Mg₂Hg in Pnma | r2SCAN | formation energy per atom -0.23 eV atom⁻¹ [lab value: Mg2Hg (phase not stated): formation enthalpy -79.9 kJ/mol, or -0.276 eV/atom (298 K, Knudsen effusion mass spectrometry)]
chalcopyrite zinc tin phosphide(112) surface in I4̄2d | r2SCAN (remark: may be polar) | surface energy σ 1.01 J/m2
hexagonal gadolinium indate | r2SCAN with independent particles and HSE06's gap, where absorption reaches 1 per μm (remark: by direct transitions alone, 0.37 eV above the indirect gap) | threshold energy hν for an absorption coefficient of 1 per micron 3.81 eV
ZnAl₂GeN₄ in Pmn2₁ | r2SCANh | volume per atom 10.8 Å^3/atom
KDySe₄ in P4/nbm | DD-r2SCANH (remark: 4f levels left out) | excess of the smallest direct bandgap over the fundamental bandgap at the DD-r2SCANH level 1.01 eV
Nb₃AlC₂ in P6₃/mmc | r2SCAN | line resistivity at 8 nm linewidth and 300 K (square cross-section, r2SCAN with any spin-orbit coupling correction) 83.8 μΩ·cm | r2SCAN Drude scattering time τ of electrons at room temperature, including any SOC correction 14.9 fs | phonon-limited resistivity at 77 K from the Ziman formula (r2SCAN, including any spin-orbit correction) 5.21 μΩ·cm | bare plasma frequency from the r2SCAN functional, after any correction for spin-orbit effects 2.37 eV | (1/ρ)(dρ/dT) of the phonon-limited resistivity at room temperature in r2SCAN with any SOC correction 0.457 % per K | ratio of worst-direction to best-direction resistivity in r2SCAN, after any SOC correction 1.62
Mn₂Pd₇Sn₃ in I4/mmm | r2SCAN | maximum local moment m_max 4.20 Bohr magnetons | saturation magnetization 0.54 T | Fermi-level spin polarization magnitude 2 % | min(E_non-FM) − EFM 4 meV per magnetic atom
pyrite-type zinc diselenide | HSEsol | calculated min. direct gap 1.89 eV | theoretical density 6.11 g/cm^3 | energy relative to the most stable decomposition products 104 meV/atom
BaSnS₂ in P2₁/c | r2SCAN+rVV10 | theoretical density 4.61 g/cm^3 | energy relative to the most stable decomposition products -15 meV/atom | cohesive energy 4.47 eV atom⁻¹ [lab value: density 4.6298 g/cm³ (monoclinic, X-ray density)]
AuSiP in R3m | HSE06 | calculated min. direct gap 1.59 eV
Li2Tl2GeTe4 in Fmm2 | r2SCAN | electronic contribution to the dielectric constant 10.02
1T-ZrTe2 in P-3m1 | PBEsol | ρel-ph (T = 300 K, lowest-resistivity direction) 43.51 μΩ·cm | maximum-to-minimum directional resistivity ratio 1.85 | electron-phonon resistivity at 77 K in the Ziman approximation 9.56 μΩ·cm | relative temperature coefficient of the electron-phonon resistivity, d(ln ρ)/dT, at room temperature 0.350 % per K | Drude relaxation time at room temperature 9.4 fs | PBEsol plasma energy 3.19 eV